## amorphous ZrO2/amorphous Al2O3 heterostructure, Al atom (bonded to 3 O at 1.81 to 1.82 Å and 1 Zr at 2.89 Å; 1.6 Å from the defect's centre; 1.2 Å into the amorphous Al2O3 from the interface) at an O vacancy (charge 0; 0.5 Å into the amorphous Al2O3 from the interface) in a stack
r2SCAN ΔSCF on HSE06 geometries results
remark: atoms' shifts narrowly missed their lab check; one small model of the interface; the frozen core made Al's shifts 12% off in test molecules
ΔE_B(Al 2p) referenced to the average line position inside the a-Al2O3 layer without the defect: -1.56 eV